Within B3LYP-D4/C-PCM, the first reaction intermediate formed when the NH2O⁻ ion cleaves the Ge-Si bond of GeH(OH)2-SiH3 (a model cluster for SiGe) in aqueous solution (3 further explicit waters, etchant at 1 mol/L, associative path; at this point: adduct) is found to have a Ge-Si distance (bond to the leaving group) of 2.404 Å.
the transition state in the aqueous cleavage of the Ge-Si bond of GeH2(OH)-SiH3 (a cluster model of SiGe) by HF2⁻ with NH4⁺ (3 further explicit waters, etchant at 1 mol/L, its parts already together, direct path with no adduct; at this point: Ge-F forms, Ge-Si breaks and H transfer) was studied in B3LYP-D4/C-PCM, where its Ge-Si distance (bond to the leaving group) equals 3.097 Å, its magnitude of the imaginary frequency equals 100 cm-1, its Ge-F distance (forming bond) equals 1.852 Å and its angle between the forming bond and the bond to the leaving group equals 165 degrees.
Within B3LYP-D4/C-PCM, the transition state in the aqueous cleavage of the Ge-Si bond of GeH2(SiH3)-SiH3 (a cluster model of SiGe) by HF (6 further explicit waters, etchant at 1 mol/L, direct path with no adduct; at this point: Ge-F forms, Ge-Si breaks and H transfer) is found to have a Ge-Si distance (bond to the leaving group) of 3.243 Å, a magnitude of the imaginary frequency of 934 cm-1, a Ge-F distance (forming bond) of 1.879 Å and an angle between the forming bond and the bond to the leaving group of 163 degrees.
the second intermediate in the aqueous oxidation of the Ge-Si bond of Ge(OSiH3)2(SiH3)-SiH3 (a cluster model of SiGe under its native oxide) by H2O2 (3 further explicit waters, etchant at 1 mol/L, multistep oxidation; at this point: with the bond broken and nothing in its place) was studied in B3LYP-D4/C-PCM, where its Ge-Si distance (bond to the leaving group) equals 5.553 Å.
the first intermediate along the pathway for F⁻-induced breaking of the Ge-Si bond of Ge(SiH3)(OH)F-SiH3 in water, with Ge(SiH3)(OH)F-SiH3 as a SiGe cluster model (3 further explicit waters, etchant at 1 mol/L, associative path; at this point: adduct) was studied in B3LYP-D4/C-PCM, where its Ge-Si distance (bond to the leaving group) equals 2.395 Å.
the ninth transition state in the aqueous oxidation of the Ge-Si bond of Ge(OH)3-SiH3 (a cluster model of SiGe) by peracetic acid with HF (3 further explicit waters, etchant at 1 mol/L, its parts already together, multistep oxidation; at this point: Ge-O forms, O-O breaks and 3 H transfers) was studied in B3LYP-D4/C-PCM, where its Ge-Si distance (bond to the leaving group) equals 3.177 Å, its magnitude of the imaginary frequency equals 409 cm-1, its Ge-O distance (forming bond) equals 2.375 Å and its angle between the forming bond and the bond to the leaving group equals 32 degrees.